With HSE06, we obtain for substitutional Au on the Pd site (Au_Pd) in PdNiGe (P4/nmm) (25% Au) an electronic density of states near the Fermi level (within about 0.4 eV) of 0.302 states/eV per atom.

Calculations on substitutional Si on the C site (Si_C) in Hf4ZrC4 (I4/m) (1 in 16) with HSE06 yield an electronic density of states near the Fermi level (within about 0.4 eV) of 0.228 states/eV per atom.

Calculations on Ti2Co3IrPt2 (C2/m) with r²SCAN (remark: doubtful) yield an electronic density of states near the Fermi level (within about 0.4 eV) of 0.551 states/eV per atom, a spin polarization near EF of -73.33 %, an isotropic shear modulus μ (Hill approximation) of 113.5 GPa, a polycrystalline Young's modulus (Hill) of 291.2 GPa, a highest spin moment of any atom of 1.614 μB and an enthalpy of mixing ΔH_mix from the R-3m end members Ti2Co3Ir3 and Ti2Co3Pt3 of -29.30 meV per atom.

With r2SCAN+D3(BJ), we obtain for Ti3C2As (P6_3/mmc) an electronic density of states near the Fermi level (within about 0.4 eV) of 0.418 states/eV per atom.

Calculations on Ru4Al3Ge3 (Cmmm) with r2SCAN-L yield an electronic density of states near the Fermi level (within about 0.4 eV) of 0.559 states/eV per atom.

Calculations on a neutral Nb-on-W antisite (Nb_W) (next to 3 S and 3 Te) in Nb2W2STe7 (P3m1) (36-atom cell) with rVV10 yield an electronic density of states near the Fermi level (within about 0.4 eV) of 0.606 states/eV per atom.

Calculations on a neutral Sc-on-Zn antisite (Sc_Zn) in ScPtZn (Cmcm) (36-atom cell) with PBEsol yield an electronic density of states near the Fermi level (within about 0.4 eV) of 0.506 states/eV per atom.

Calculations on FeNi2 (P-62m) with BEEF-vdW yield an electronic density of states near the Fermi level (within about 0.4 eV) of 0.948 states/eV per atom, a spin polarization near EF of -52.67 % and a highest spin moment of any atom of 2.714 μB.

Calculations on a neutral Ca-on-Pt antisite (Ca_Pt) (site 1 of 3) in Ca2Pt4Al3Si (P-4m2) (30-atom cell) with HSE06 yield an electronic density of states near the Fermi level (within about 0.4 eV) of 0.374 states/eV per atom.

Calculations on substitutional Cr on the Ge site (Cr_Ge) in Y5Ge3 (P6_3/mcm) (1 in 12) with r2SCAN+rVV10 yield an electronic density of states near the Fermi level (within about 0.4 eV) of 0.592 states/eV per atom, a spin polarization near EF of -5.37 % and a highest spin moment of any atom of 3.949 μB.

Calculations on NbTe5 (Cmcm) with r2SCAN+D3(BJ) yield an electronic density of states near the Fermi level (within about 0.4 eV) of 0.431 states/eV per atom.

Calculations on antifluorite K2OsBr6 with LAK yield an electronic density of states near the Fermi level (within about 0.4 eV) of 0.406 states/eV per atom, a spin polarization near EF of -99.99 % and a highest spin moment of any atom of 1.663 μB.

With PBEsol, we obtain for a neutral Ni vacancy (next to 5 Au, 3 In and 3 Ni) in PdNi3Au3In3 (P3m1) (30-atom cell) an electronic density of states near the Fermi level (within about 0.4 eV) of 0.539 states/eV per atom.

With r2SCAN+SOC, we obtain for a neutral Rh-on-Pt antisite in Rh2Pt (Pnma) (24-atom cell) an electronic density of states near the Fermi level (within about 0.4 eV) of 1.462 states/eV per atom.

With TASK, we obtain for substitutional Ba on the La site (Ba_La) (14-fold site) in La3Ir2 (R-3) (1 in 18) an electronic density of states near the Fermi level (within about 0.4 eV) of 0.681 states/eV per atom.

With HSE06, we obtain for ScSe (P6_3/mmc) an electronic density of states near the Fermi level (within about 0.4 eV) of 0.379 states/eV per atom.

With TM, we obtain for 2H-TaSe2 (P6_3/mmc) an electronic density of states near the Fermi level (within about 0.4 eV) of 0.643 states/eV per atom.

With HISS, we obtain for Ga substituting for In in La2InGe2 (P4/mbm) (1 in 6) an electronic density of states near the Fermi level (within about 0.4 eV) of 0.362 states/eV per atom.

Calculations on BaIrRhGa5 (C2/m) with vdW-DF3-opt2 yield an electronic density of states near the Fermi level (within about 0.4 eV) of 0.449 states/eV per atom.

Calculations on Fe substituting for Cu (site 2 of 2) in Y2Cu2Te (P-6m2) (1 in 12) with r²SCAN yield an electronic density of states near the Fermi level (within about 0.4 eV) of 0.634 states/eV per atom, a spin polarization near EF of -12.15 %, a total magnetization of the cell of 2.335 μB and a highest spin moment of any atom of 2.651 μB.

Calculations on a neutral interstitial C atom (C_i) in Hf2Pd3Ag (P4mm) (24-atom cell) with TASK yield an electronic density of states near the Fermi level (within about 0.4 eV) of 0.273 states/eV per atom.

Calculations on Hf2RuGe2 (P4/mbm) with HSE06 yield an electronic density of states near the Fermi level (within about 0.4 eV) of 0.271 states/eV per atom.

With HSE06, we obtain for Bi substituting for As (site 1 of 2) in La5As4S (Fmmm) (1 in 12) an electronic density of states near the Fermi level (within about 0.4 eV) of 0.201 states/eV per atom.

Calculations on substitutional Ge on the Al site (Ge_Al) (next to 1 N) in In3Al2N4As (Cm) (1 in 6) with r²SCAN yield an electronic density of states near the Fermi level (within about 0.4 eV) of 0.063 states/eV per atom.